Simulation summary

BaNbP₂O₈ [P3̄m1, No. 164] was studied in SevenNet-0 (machine-learned potential), where its softest optical mode frequency at q = 0 (negative if unstable) equals -42.28 cm^-1.

W3Ru4Ti [I4/mmm] was studied in HSE06 hybrid DFT, where its softest optical mode frequency at q = 0 (negative if unstable) equals 82.47 cm^-1.

Within HSE06 hybrid DFT, TiRh₄Zn₂Ge (titanium rhodium zinc germanide) [P4/mmm, No. 123] is found to have a softest optical mode frequency at q = 0 (negative if unstable) of 123.6 cm^-1.

Within GGA-PBEsol, Fe₆GaGe₂ (iron gallium germanide) [P6̄2m, No. 189] is found to have a softest optical mode frequency at q = 0 (negative if unstable) of 37.63 cm^-1.